crystal & space group & method & result \\
\hline
Ba2Sr3Rh9P7 & P-6 & r²SCAN & density 6.75 g/cm3; energy above the convex hull of competing phases 168 meV/atom; cohesive energy 4.80 eV/atom; density of states at the Fermi level 0.49 per eV per atom \\
Ag$_3$Ca$_2$SbO$_6$ & C2/m & HSE06 & cell volume per atom 16 Å³/atom \\
Se9S2 & C2 & HSE06 & ΔH$_f$ 0.0 eV/atom \\
Nb$_2$BiS$_4$(100) surface & Pmc2$_1$ & r²SCAN+rVV10 & surface energy 0.4 J/m² \\